| Formula | Space group | Functional | Volume [Å³/atom] |
|---|---|---|---|
| trigonal Ti$_2$W$_7$ | P$\bar{3}$m1 | MACE-MPA-0 (machine-learned potential) | 16 |
| trigonal CaLaPtCu | P3m1 | DFT (PBEsol) | 24 |